First-principles data

Mg<sub>4</sub>GeSiO<sub>8</sub> [F-43m], in the unit cell of Mg<sub>4</sub>SnSiO<sub>8</sub> by r2SCAN -> Poisson's ratio (Hill average) 0.202, longitudinal speed of sound in a polycrystal 8.493 km/s, transverse speed of sound in a polycrystal 5.189 km/s, elastic Debye temperature 782.1 K
cubic BaF<sub>2</sub> [Fm-3m] by LDA -> Poisson's ratio (Hill average) 0.337, longitudinal speed of sound in a polycrystal 4.560 km/s, transverse speed of sound in a polycrystal 2.261 km/s, elastic Debye temperature 285.7 K [measured: Poisson's ratio 0.31 (cubic, polycrystal, 293 K), longitudinal speed of sound 4.342 km/s (fluorite, 298 K, Hill average, pulse superposition), transverse speed of sound 2.28 km/s (fluorite, polycrystal), Debye temperature 283 K (cubic)]